[r2SCAN+rVV10] wurtzite-phase Zn0.67Mg0.33O (0001) layer between two grounded Al-terminated CoAl (001) contacts, 8 cation layers, ordered alloy with the minority cation in zigzag chains, CsCl-structure CoAl electrodes strained to the film's in-plane lattice, single domain (remark: not checked against measurements): mean out-of-plane polar cation–anion off-centring in the bulk material = 0.61 angstrom
[r2SCAN+rVV10] ferroelectric Pca2_1 Hf0.5Zr0.5O2(001) film sandwiched between W(110) electrodes under short-circuit conditions, 8 cation planes thick, ordered alloy, bcc W strained to fit the film, single domain, polarization counted from cubic fluorite, with Sn in place of all the outermost cations at its top interface, polarized away from the top interface (remark: not checked against measurements): mean out-of-plane polar cation–anion off-centring in the bulk material = 0.29 angstrom
[r2SCAN+rVV10] short-circuited capacitor of wurtzite Al0.67Sc0.33N (0001) between a Pt(111) bottom electrode and a W(110) top electrode, 8 cation planes thick, ordered alloy with zigzag chains of the rarer cation, fcc Pt and bcc W strained to fit the film, abrupt single-domain model, polarized away from the top interface (remark: not checked against measurements): mean out-of-plane polar cation–anion off-centring in the bulk material = 0.50 angstrom
[r2SCAN+rVV10] wurtzite-phase Zn0.67Mg0.33O (0001) layer between two grounded N-terminated ZrN (111) contacts, tFE = 8 cation layers, ordered alloy (minority-cation zigzag chains), B1-ZrN strained to match the FE, single domain, abrupt electrode/FE interfaces (remark: not checked against measurements): mean out-of-plane polar cation–anion off-centring in the bulk material = 0.61 angstrom